Computed values

With DFT-HSE06, we obtain for monoclinic NbReO6 (P2_1) a calculated Eg of 3.22 eV.
With DFT-PBEsol, we obtain for hexagonal HfTa2SiB4 (P-6m2) a magnetization M of 0.00 Bohr magnetons per atom.
With r²SCANh, we obtain for orthorhombic Si3C3H4 (Imm2) a calculated lowest direct bandgap of 3.49 eV, a calculated density of 1.90 g/cc and a ΔE vs. competing phases of 52 meV/atom.
Calculations on Cs2MgCl4 (I4/mmm) with r²SCAN+rVV10 yield a calculated density of 3.35 g/cc, a ΔE vs. competing phases of 1 meV/atom and a cohesive energy of the solid of 3.58 eV atom⁻¹.